Calculated properties

Compound & Symmetry & Functional & Remark & Bulk modulus [GPa] \\
\hline
cobalt palladium platinum selenide CoPdPt$_{2}$Se$_{6}$ & R$\bar{3}$ & PBEsol & - & 68 \\
In$_{4}$As$_{3}$PS$_{8}$Se$_{8}$ & C2 & PET-OMat-S+D3(BJ) (machine-learned potential) & - & 21 \\
platinum palladium arsenide PtPd$_{8}$As$_{2}$ & C2/m & MACE-MPA-0 (machine-learned potential) & - & 146 \\
Sc$_{2}$Au$_{3}$Ag intermetallic & P4mm & PET-OMAD-S (machine-learned potential) & - & 120 \\
Fe$_{5}$Pt$_{4}$ intermetallic & I4/mmm & PET-OMat-S (machine-learned potential) & - & 367 \\
iron aluminum silicide Fe$_{3}$AlSi$_{2}$ & P4/mmm & MACE-MPA-0 (machine-learned potential) & - & 270 \\
Cr8BC3 & P422 & SevenNet-l3i5 (machine-learned potential) & - & 297 \\
Mg4MnPd5 & P4/mmm & SevenNet-l3i5 (machine-learned potential) & not the ground state & 120 \\